Computed values

[TASK] Zn substituting for Al near the a-Al2O3/a-InGa3Zn2O8 interface, 0.7 Å from interface 1 in a-Al2O3, coordinated by 6 O (remark: one site in one model; shallow levels aren't counted): q for E_VBM ≤ EF ≤ E_CBM in a-InGa3Zn2O8 = -1 e